First-principles data

DFT (PBEsol) run on Sn₃SiSe₅O₃ (C2, No. 5) finished: energy of formation = -0.48 eV per atom
mBEEF run on TiIrGe (Pnma, No. 62) (remark: doubtful: it includes the strain energy of another functional's geometry) finished: energy of formation = -0.81 eV per atom
r2SCAN meta-GGA run on Gd₂CoAl₄Ge₂ (I4/mmm, No. 139) (remark: doubtful: it includes the strain energy of another functional's geometry) finished: energy of formation = -0.66 eV per atom
PET-OMat-S (machine-learned potential) run on Fe₃Ru₅Co₂Ni₄ (Amm2, No. 38) finished: energy of formation = 0.12 eV per atom